monoclinic Ta₂CoSi₂ in C2/m, #12 by r²SCAN -> ρ 11.37 g/cc, energy above the lowest-energy combination of other phases 37 meV per atom, atomisation energy per atom 6.59 eV/atom, density of states at the Fermi level 0.28 per eV per atom
orthorhombic La₃Cu₂Sn₂ in Immm, #71 by r2SCAN+rVV10 -> ρ 6.82 g/cc, energy above the lowest-energy combination of other phases 61 meV per atom, atomisation energy per atom 4.59 eV/atom, density of states at the Fermi level 0.56 per eV per atom